Simulation summary

MACE-MPA-0 (machine-learned potential) run on monoclinic Sn6Au3Pd in P21/c, no. 14 finished: formation energy = -0.2 eV per atom